Calculated properties

crystal & case & method & ligand ring N–Co Wiberg bond order & WBI_min(Co–OH2) & highest WBI among the Co–H2O bonds \\
\hline
aqueous [Co(C10H8N2)(H2O)4]²⁺ & octahedral, quartet, ligand bound by 2 ring N; ligand, in any protonation state: 2,2′-bipyridine & ωB97M-V/SMD//B3LYP-D4 with no outer waters & 0.21 & 0.14 & 0.15 \\